DFT results

When SnGeO4 [Cmmm] is calculated with PBEsol, the volume is 10.8 Å3/atom.